First-principles data

Task: estimate the rev-vdW-DF2 result for Bi4SeS3Cl4 [Pm] (remark: doubtful: the cell and its end members may not have kept one structure).
Answer: energy of mixing ΔE$_{mix}$ (reference states: BiSCl and BiSeCl, both in space group Pnma) 3.799 meV per atom